Task: estimate the LDA result for PtZrS$_{4}$ (P2/m) (-1.5% biaxial strain in the (100) plane).
Answer: hole effective mass (harmonic mean over directions) 0.467 m₀, strain-induced change in total energy 4.170 meV per atom and mean biaxial stress (tension positive) -2.429 GPa

Q: What does revPBE give for Cd2SSe (P-4m2) (on the lattice of Hg2SSe)?
A: The hole effective mass (harmonic mean over directions) is 0.232 m₀.